First-principles data

monoclinic Co3Fe3Ni9Pd [No. 6], Co-site Au (next to 1 Co, 2 Fe, 7 Ni and 2 Pd), sublattice concentration 1/6 by r²SCAN => energy of substitution 0.47 eV
tetragonal Cu2Si4TiZr [No. 99], neutral Zr vacancy, 32-atom supercell, elemental reference states by GGA-PBEsol => energy of formation 4.56 eV
orthorhombic CoTi [No. 63], (001) facet, 6.0-Å-thick slab by DFT-LDA => WF 4.36 eV
WTiMo2S8 [Pmm2], neutral S vacancy (next to 2 Mo and 1 W), 24-atom cell by GFN1-xTB (tight binding) (remark: doubtful: it relaxed to a cell whose proportions differ from the given one's by over 8%) => average DOS within approximately ±0.4 eV of the Fermi level 0.466 states/eV per atom
tetragonal CuPtZr4 [No. 123] by r²SCAN => formation enthalpy -0.45 eV/atom
tetragonal AlBCu2S4 [No. 82], Al-site Zn, sublattice concentration 1/4 by N12 => energy of substitution 1.26 eV
ScZr3Cu4 [P4/mmm], (110) surface, 11.3 Å film by optB88-vdW => calculated E_gap 0.00 eV
monoclinic B3Si2Ti5 [No. 12] by GGA-PBEsol => average DOS within approximately ±0.4 eV of the Fermi level 0.519 states/eV per atom
orthorhombic CdSb2Sr2 [No. 36], (100) facet, 9.5-Å-thick slab by r²SCAN => ionization energy 3.94 eV
orthorhombic Fe5Si [No. 65], (010) facet, 17.7-Å-thick slab by GGA-PBEsol => WF 5.19 eV
B3 beryllium sulfide, S-site Br, 12.5% Br doping by r²SCAN => lattice constant a 4.926 Å, average distance from the dopant site to its 4 nearest neighbors 2.490 Å, ΔV/V (per-atom volumes) 3.607 %
monoclinic HfIn2O7Si [No. 8] by DFT-LDA => calculated maximum bandgap in the neighbourhood of the Fermi energy 2.669 eV, calculated E_LUMO − E_HOMO 2.669 eV